Simulation summary

Calculations on the point defect Oᵢ in 4H-SiC (P6₃mc) (lowest-energy structure taken separately for each charge) with HSE (remark: not checked against measurements) yield a relaxation volume (charge +1, Fermi level at the valence band top) of 9.9 Å³, a relaxation volume (charge +1, Fermi level at the conduction band bottom) of 10.3 Å³, a slope of the formation energy with tensile biaxial strain in the (001) plane (charge +1, Fermi level at the valence band top) of -290 meV/%, a slope of the formation energy with tensile strain under uniaxial stress along [100] (charge +1, Fermi level at the valence band top, minimum over orientations) of -172 meV/% and a slope of the formation energy with tensile strain under uniaxial stress along [100] (charge +1, Fermi level at the valence band top, maximum over orientations) of -1 meV/%.
With r²SCAN, we obtain for the Hᵢ-v(Ga) complex in InGaZnO₄ (P2/m) (cation-ordered supercell, global-minimum configuration found per charge state) (remark: not checked against measurements) a relaxation volume (charge -2, Fermi level at the valence band top) of 0.0 Å³, a relaxation volume (charge -2, Fermi level at the conduction band bottom) of -6.4 Å³, a slope of the formation energy with tensile biaxial strain in the (001) plane (charge -2, Fermi level at the valence band top) of -157 meV/% and a slope of the formation energy with tensile strain under uniaxial stress along [100] (charge -2, Fermi level at the valence band top) of -23 meV/%.
With r²SCAN, we obtain for He bound to the Al vacancy in Al₃Sc (Pm-3m) (8 Al and 4 Sc around the helium atom) (remark: rough, from a coarse k-mesh) a relaxation volume of 4.5 Å³.
Calculations on the point defect Mn(W) in W (Im-3m) with RPBE (remark: a doubtful electronic state; the same calculation in PBEsol missed its lab check) yield a relaxation volume of -2.9 Å³, a slope of the formation energy with tensile biaxial strain in the (110) plane of 63 meV/% and a slope of the formation energy with tensile strain under uniaxial stress along [100] of 24 meV/%.
With GGA-PBEsol, we obtain for the point defect Inᵢ in monoclinic HfO₂ (P2₁/c) (lowest-energy state along the hop path) (remark: a rival form or path lies close; not checked against measurements) a relaxation volume (charge +1, Fermi level at the valence band top) of 16.7 Å³ and a relaxation volume (charge +1, Fermi level at the conduction band bottom) of 18.2 Å³.
With DD-r2SCAN, we obtain for Pt on Al's site in wurtzite AlN (P63mc) (in its lowest form at each charge) (remark: not checked against measurements) a relaxation volume (charge -1, Fermi level at the valence band top) of 9.0 Å³, a relaxation volume (charge -1, Fermi level at the conduction band bottom) of 2.0 Å³, a slope of the formation energy with tensile biaxial strain in the (001) plane (charge -1, Fermi level at the valence band top) of -296 meV/%, a slope of the formation energy with tensile strain under uniaxial stress along [100] (charge -1, Fermi level at the valence band top, minimum over orientations) of -122 meV/% and a slope of the formation energy with tensile strain under uniaxial stress along [100] (charge -1, Fermi level at the valence band top, maximum over orientations) of -72 meV/%.
Calculations on the point defect Si(Ga) in ZB GaAs (lowest-energy structure taken separately for each charge) with HSE yield a relaxation volume (charge +1, Fermi level at the valence band top) of -2.5 Å³, a relaxation volume (charge +1, Fermi level at the conduction band bottom) of 16.2 Å³, a slope of the formation energy with tensile biaxial strain in the (001) plane (charge +1, Fermi level at the valence band top) of 13 meV/% and a slope of the formation energy with tensile strain under uniaxial stress along [110] (charge +1, Fermi level at the valence band top) of 6 meV/%.
Calculations on the Hᵢ-Cl(O) complex in α-Al₂O₃ (R-3c) (lowest-energy structure taken separately for each charge) with DD-r2SCAN (remark: not checked against measurements) yield a relaxation volume (charge +2, Fermi level at the valence band top) of 16.3 Å³, a relaxation volume (charge +2, Fermi level at the conduction band bottom) of 32.4 Å³, a slope of the formation energy with tensile biaxial strain in the (001) plane (charge +2, Fermi level at the valence band top) of -181 meV/%, a slope of the formation energy with tensile strain under uniaxial stress along [100] (charge +2, Fermi level at the valence band top, minimum over orientations) of -105 meV/% and a slope of the formation energy with tensile strain under uniaxial stress along [100] (charge +2, Fermi level at the valence band top, maximum over orientations) of -41 meV/%.